Simulation summary

rhombohedral MnSnO3 in R3c, +2% biaxial strain in the (0001) plane, other dimensions held / SevenNet-l3i5 (machine-learned potential) / elastic strain energy: 11.42 meV/atom / mean in-plane stress σ∥ (positive = tensile): 7.169 GPa
tetragonal CdZnS2 in P-4m2, -0.5% biaxial strain in the (110) plane / RPBE / elastic strain energy: 0.239 meV/atom / mean in-plane stress σ∥ (positive = tensile): -0.301 GPa
MgZnO2 in Cm, +4.5% uniaxial strain along [001], other dimensions held / SevenNet-0 (machine-learned potential) / elastic strain energy: 13.46 meV/atom / uniaxial stress (+ tensile, − compressive): 7.637 GPa
rhombohedral Zr2Rh4AlSb in R-3m, +2% biaxial strain in the (0001) plane / MACE-MPA-0 (machine-learned potential) / elastic strain energy: 11.15 meV/atom / mean in-plane stress σ∥ (positive = tensile): 5.223 GPa
tetragonal Fe2As in P4/nmm, -0.75% biaxial strain in the (001) plane / PET-OMat-S (machine-learned potential) / elastic strain energy: 0.680 meV/atom / mean in-plane stress σ∥ (positive = tensile): -1.098 GPa
AlNO4 in P3121, +1.5% shear strain between [0001] and [1-100] / r2SCAN / elastic strain energy: 0.345 meV/atom / shear component of the stress tensor: 0.727 GPa
hexagonal Nb5P6 in P63/mcm, +1.5% biaxial strain in the (0001) plane, other dimensions held / PET-MAD-S 1.6 (machine-learned potential) / elastic strain energy: 6.042 meV/atom / mean in-plane stress σ∥ (positive = tensile): 3.749 GPa
2H delafossite AgInO2, -2% biaxial strain in the (0001) plane / PET-OMAD-S+D3(BJ) (machine-learned potential) / elastic strain energy: 7.325 meV/atom / mean in-plane stress σ∥ (positive = tensile): -4.225 GPa
rhombohedral YSc2In2N5 in R3m, -1.5% biaxial strain in the (0001) plane / PET-MAD-S 1.6 (machine-learned potential) / elastic strain energy: 7.438 meV/atom / mean in-plane stress σ∥ (positive = tensile): -6.581 GPa
trigonal Ba2CrMnO6 in P-3m1, +1% biaxial strain in the (0001) plane / PET-OMat-S (machine-learned potential) / elastic strain energy: 1.671 meV/atom / mean in-plane stress σ∥ (positive = tensile): 1.800 GPa
Ga3SbS4 in I4/mmm, -4.5% biaxial strain in the (001) plane, other dimensions held / MACE-MPA-0 (machine-learned potential) / elastic strain energy: 44.03 meV/atom / mean in-plane stress σ∥ (positive = tensile): -8.130 GPa
Ta4Ru2C3N3 in P-62m, -1.5% biaxial strain in the (10-10) plane / PBEsol / elastic strain energy: 10.84 meV/atom / mean in-plane stress σ∥ (positive = tensile): -11.12 GPa
tetragonal Cd2SSe in P-4m2, +4.5% biaxial strain in the (001) plane / PET-OMat-S (machine-learned potential) / elastic strain energy: 14.92 meV/atom / mean in-plane stress σ∥ (positive = tensile): 1.872 GPa
hexagonal Ti3Bi in P63/mmc, +2% biaxial strain in the (0001) plane, other dimensions held / PET-OMAD-S (machine-learned potential) / elastic strain energy: 10.15 meV/atom / mean in-plane stress σ∥ (positive = tensile): 4.316 GPa
orthorhombic La2S3 in Pnma, +0.5% biaxial strain in the (001) plane / PBE / elastic strain energy: 0.484 meV/atom / mean in-plane stress σ∥ (positive = tensile): 0.600 GPa
ScPb2NbO6 in Pmm2, +0.5% uniaxial strain along [010] / PBEsol / elastic strain energy: 0.167 meV/atom / uniaxial stress (+ tensile, − compressive): 0.872 GPa
SnGe2O6 in C2, +2% biaxial strain in the (010) plane, other dimensions held / PBEsol / elastic strain energy: 2.316 meV/atom / mean in-plane stress σ∥ (positive = tensile): 1.492 GPa
rhombohedral Hf2TiNbN4 in R3m, +1% biaxial strain in the (0001) plane / PET-OMAD-S (machine-learned potential) / elastic strain energy: 2.226 meV/atom / mean in-plane stress σ∥ (positive = tensile): 3.286 GPa
2H delafossite CuAlO2, +2.4% biaxial strain in the (0001) plane / r2SCAN / elastic strain energy: 12.48 meV/atom / mean in-plane stress σ∥ (positive = tensile): 8.031 GPa
rhombohedral PbCdSeTe in R3m, -1.6% uniaxial strain along [0001] / r2SCAN / elastic strain energy: 1.083 meV/atom / uniaxial stress (+ tensile, − compressive): -0.751 GPa
monoclinic ZrMo5N6 in C2/m, +3% biaxial strain in the (010) plane / PET-OMAD-S (machine-learned potential) / elastic strain energy: 34.33 meV/atom / mean in-plane stress σ∥ (positive = tensile): 17.86 GPa
InSe, two-dimensional structure, +3% biaxial strain in its plane / PET-MAD-S 1.6 (machine-learned potential) / elastic strain energy: 12.64 meV/atom / mean in-plane 2D stress (positive = tensile): 1.796 N/m
tetragonal BeTeO4 in I-4, +3.6% shear strain between [100] and [001] / PBEsol / elastic strain energy: 1.032 meV/atom / shear component of the stress tensor: 0.629 GPa
GaAlP2 in R3m, -1.2% biaxial strain in the (0001) plane / LDA / elastic strain energy: 3.681 meV/atom / mean in-plane stress σ∥ (positive = tensile): -2.518 GPa